DFT results

rev-vdW-DF2//r2SCAN+rVV10 predicts that the etch step (*N)Si(OH)3 + H2O(g) → *NH + Si(OH)4(g) (H2O breaking the last Si-N back bond, with a neighbouring group of the surface as the proton's relay; once the site has reacted with 2 H2O) on a-Si3N4 surface model with 4.3 NH2 sites and 4.3 NH sites per nm² (at the Si that starts bonded to O at 1.62, O at 1.64, O at 1.64 and N at 1.75 Å, whose 1.75 Å bond breaks, 1.16 nm² cell) (remark: not checked against measurements; its edge-sharing tetrahedra may be unusually reactive; one patch of a glass that a learned potential made; one site of one small amorphous model; the surface is metastable, as it has a lower form) has a reaction energy from separated reactants to separated products of 0.07 eV, a reaction energy before product desorption (relative to isolated reactants) of -0.83 eV and a desorption energy E_des of the volatile product of 0.90 eV.
rev-vdW-DF2//r2SCAN+rVV10 predicts that the reaction O-H* + O-SiH2(NHtBu)* → (O)2SiH2* + tBuNH2 (later ligand exchange; following O-H* + SiH2(NHtBu)2 → O-SiH2(NHtBu)* + tBuNH2; the grafted Si is bonded to one O of the surface) on hydroxyl-terminated α-Al2O3(0001), 15.3 bridging OH per nm² (1.37 nm² cell) (remark: not checked against measurements) has a reaction energy to infinitely separated products (best site among those sampled) of 0.41 eV.
rev-vdW-DF2//r2SCAN+rVV10 predicts that the etch step (*N)(*O)2Si(NH2) + HF(g) + HF(g) → (*N)(*O)2SiF + HF(g) + NH3(g) (HF replacing NH2, with a second HF as the proton's relay) on amorphous Si2N2O with NH2, OH and NH surface densities of 1.7, 3.4 and 3.4 nm⁻², respectively (at the Si that starts bonded to O at 1.63, O at 1.64, N at 1.71 and N at 1.72 Å, whose 1.71 Å bond breaks, 1.18 nm² cell) (remark: not checked against measurements; its edge-sharing tetrahedra may be unusually reactive; one patch of a glass that a learned potential made; one site of one small amorphous model; the surface is metastable, as it has a lower form) has a reaction energy from separated reactants to separated products of -0.83 eV, a reaction energy before product desorption (relative to isolated reactants) of -1.91 eV and a desorption energy E_des of both gas-phase products of 1.08 eV.
RPBE//r2SCAN+rVV10 gives the reaction O-H* + O-Zr(NEt2)3* → (O)2Zr(NEt2)2* + HNEt2 (later ligand exchange; following O-H* + Zr(NEt2)4 → O-Zr(NEt2)3* + HNEt2; the grafted Zr is bonded to one O of the surface) on amorphous SiO2 with a surface OH density of 4.1 nm⁻² (1.45 nm² cell) (remark: not checked against measurements; may be largely strain; one patch of a glass that a learned potential made) an E(separated products) − E(initial state) of -1.11 eV, a ΔE to the adsorbed products (before desorption) of -0.34 eV and a desorption energy of the gaseous byproduct of -0.76 eV.
rev-vdW-DF2 predicts that the surface step Al(CH3)2(C5H5)* → Al(CH3)(C5H5)* + CH3* on RuAl(110), Al/Ru-terminated (remark: this method puts whole depositions too far uphill; an adsorbate's ring lies on the surface, and has nearly left its metal) has a reaction energy with each species adsorbed separately of -0.07 eV.
r2SCAN+rVV10 predicts that the reaction Cu(acac)2 → Cu(acac)* + acac* (dissociative adsorption) on bare Al(111) surface (1.10 nm² cell) (remark: not checked against measurements) has an energy of reaction, from isolated reactants to product of -3.19 eV and an E_rxn at the most stable site found (product vs. separated reactants) of -3.42 eV.
RPBE//rev-vdW-DF2 predicts that the reaction Al(iPr-amd)(CH3)2* → Al(CH3)2* + iPr-amd* on Co(0001) (iPr-amd: N,N'-diisopropylacetamidinate) (remark: this method puts whole depositions too far uphill) has a reaction energy with each species adsorbed separately of 0.86 eV.
r2SCAN+rVV10 gives the reaction S-S + CH3OH → S-OCH3 + H-S of one molecule with one S-S bond in a-GeS2 (at one 2.05 Å bond picked as typical, with the attacked S bonded to 1 S and 1 Ge, and the leaving S to 1 S and 1 Ge at an angle of 93° to the bond) (remark: this method missed its lab check on reaction energies; a learned potential made the glass) an energy of reaction from the separated gas molecule and glass, negative when energetically favored of 0.75 eV.
r2SCAN+rVV10//rev-vdW-DF2 gives the reaction HfH(cyclo[CCHCHCHCH])Cp(NH)* → HfHCp(NH)* + cyclo[CCHCHCHCH]* on Hf/N-terminated HfN(100) (remark: this method puts whole depositions too far uphill) a reaction energy with each species adsorbed separately of 0.62 eV.
optB88-vdW//rev-vdW-DF2 predicts that the reaction cyclo[C(CH3)CH2CH2CH2CH2]* → cyclo[C(CH3)CH2CH2CH2CH]* + H* on Ir(100) (remark: not checked against measurements) has a reaction energy with each species adsorbed separately of -0.65 eV.
optB88-vdW//rev-vdW-DF2 predicts that the reaction TaH2(NH2)Cp2* → TaH2Cp2* + NH2* on N-terminated ε-TaN(10-11) (remark: this method puts whole depositions too far uphill; an adsorbate's ring lies on the surface, and has nearly left its metal) has a reaction energy with each species adsorbed separately of -1.15 eV.
rev-vdW-DF2 on r2SCAN+rVV10 geometries predicts that the reaction Si-Si + CH3OH → Si-OCH3 + H-Si of one molecule with one Si-Si bond in hydrogenated amorphous silicon, with 10% H (modelled as H12Si108) (at one 2.45 Å bond picked for a low transition state, with the attacked Si bonded to 1 H and 3 Si, and the leaving Si to 4 Si at angles of 109°, 119° and 122° to the bond) (remark: the same calculation in r2SCAN+rVV10 missed its lab check on reaction energies; a learned potential made the glass; some cells of the glass have a lower form; includes a settling of the glass itself) has an energy of reaction from the separated gas molecule and glass, negative when energetically favored of -1.76 eV.